| formula | space group | method | Eg(HSE06) − Eg(HSE06+SOC) [eV] | HSE06 band gap without SOC [eV] |
|---|---|---|---|---|
| KAuTe | P6_3/mmc, no. 194 | HSE06 with spin-orbit coupling | 0.00 | 0.00 |